Ti2Pd2GaBi (I-42d), (110) surface, 6.5 Å film by r²SCAN → surface energy 1.55 J/m2
(100) tetragonal Sr2AlBiO6 surface (I4/m, No. 87), 11.1 Å slab by LDA → electron affinity 5.75 eV
orthorhombic LaI3 (Cmcm, No. 63), 2D form, 1-layer by r2SCAN+D3(BJ) → energy of formation -1.98 eV/atom
monoclinic FePd4Co2Pt2 (C2/m, No. 12) by HISS → calculated band gap 0.00 eV
(10-10) trigonal ordered CaCu2Si0.5Ge0.5 surface (P-3m1, No. 164), 10.6 Å slab by r2SCAN-L (remark: doubtful) → density of states within about 0.2 eV of the Fermi level 0.436 states/eV per atom
rhombohedral Te3As4 (R-3m, No. 166), neutral V_As center (6-fold site), 49-atom host supercell by HSEsol (remark: doubtful) → density of states within about 0.4 eV of the Fermi level 0.236 states/eV per atom
monoclinic Ge2Si3C3 (Pm, No. 6), N_C center (site 1 of 3), site fraction 1/12 by GGA-PBEsol → density of states within about 0.4 eV of the Fermi level 0.173 states/eV per atom
FeNi2S4 (I41/amd), neutral S vacancy, 28-atom cell by r²SCAN (remark: doubtful) → density of states within about 0.4 eV of the Fermi level 0.400 states/eV per atom, spin polarisation near the Fermi level -40.89 %, net spin moment of the cell 7.145 μB, largest spin moment on one atom 3.149 μB